Q: What does r²SCAN shifted to the HSE06 gap give for Na$_{3}$Tl(NO$_{3}$)$_{4}$ in R32?
A: The ordinary refractive index at 589 nm is 1.77 and the index of refraction along c at a wavelength of 589 nm is 1.45.

Task: estimate the r²SCAN shifted to the HSE06 gap+SOC result for rhombohedral Fr$_3$B$_{12}$H$_{12}$At in R-3m.
Answer: ordinary refractive index at 589 nm 1.84 and index of refraction along c at a wavelength of 589 nm 1.83